Computed values

| formula | system | method | remark | passivation reaction energy (negative if exothermic) exchanging atoms with fcc Al, hcp Hf and hcp Zr (Fermi level at mid-gap of orthorhombic Hf0.5Zr0.5O2) [eV] |
|---|---|---|---|---|
| O vacancy with 2 Al in place of Hf and Zr beside it near the interface of orthorhombic Hf0.5Zr0.5O2(100) on amorphous SiO2 | at a depth of 0.3 Å in orthorhombic Hf0.5Zr0.5O2, measured from interface 1 | HISS | one site in one model; a hybrid's energy for a metal is a doubtful reference; not checked against measurements | 5.02 |